First-principles data

We ran hybrid DFT (HSE06) on a silicon self-interstitial (Si(i)) in 4H-silicon carbide (P6_3mc, hexagonal) (4H structure, spin-1/2 center with net charge +3 and roughly trigonal (C_3v) symmetry) (remark: this charge is never the stable one) and found that its net spin on all the C atoms is 0.40 electrons and its net spin on all the Si atoms is 0.60 electrons.